Simulation summary

Q: What does DFT-r2SCAN give for monoclinic LiHg2(NO3)2 (C2/m)?
A: The Fermi-level DOS including spin-orbit effects is 0.04 per eV per atom.

Task: estimate the r²SCAN+rVV10 result for monoclinic RbEuAsS3 (P21/c).
Answer: m_e* at 5° from [101] 1.3 m₀, m_e* at 3° from [10−1] 1.6 m₀ and effective mass of electrons along the crystallographic b axis 3.2 m₀

Q: What does r²SCAN shifted to the HSE06 gap give for triclinic DyMoO4Br (P-1) (remark: 4f levels left out)?
A: The threshold energy for direct absorption of 1 per micrometer is 3.92 eV, the calculated absorption onset relative to the band gap is 0.99 eV, the threshold energy for direct absorption of 10 per micrometer is 4.40 eV, the direct absorption coefficient at 589 nm is 0.00 per μm and the ideal PCE at 0.5 μm absorber thickness (direct transitions only) is 0.5 %.

Q: What does DFT-r2SCAN give for orthorhombic Sr3Zn3Ga2 (Cmcm)?
A: The mean atomic volume is 25.4 Å³ per atom.

Task: estimate the r²SCAN+rVV10 result for triclinic C24H40CoN2Si2 (P-1).
Answer: m_e* at 12° from [101] 31 m₀

Task: estimate the DFT-r2SCAN result for monoclinic LaRuZn3 (P21/m).
Answer: shortest Zn–Zn bond length 2.49 angstrom, nearest-neighbour Ru–Zn distance 2.53 angstrom and nearest-neighbour La–Ru distance 2.76 angstrom

Task: estimate the r²SCAN+U result for monoclinic LaNbVO6 (C2).
Answer: valence band effective density of states N_v at room temperature 1.4e+21 cm⁻³, energy separation to the next valence band of the same spin 1.52 eV and absolute VBM↑–VBM↓ separation 1.53 eV

Q: What does DFT-r2SCAN give for tetragonal Y2Pd4GaAl3 (P-4m2)?
A: The spectral extent of optical hyperbolicity is 0.00 eV and the absorptive part ε_2 of the interband dielectric function averaged from 800 to 2500 nm is 32.